First-principles data

1. Ti2NbC3 (Immm): SevenNet-0 (machine-learned potential) energy of mixing from TiC and NbC in the Fm-3m structure -33.41 meV/atom
2. TiNb3C4 (Pm-3m): GGA-PBE (remark: doubtful: it includes the strain energy of another functional's geometry) energy of mixing from TiC and NbC in the Fm-3m structure -18.28 meV/atom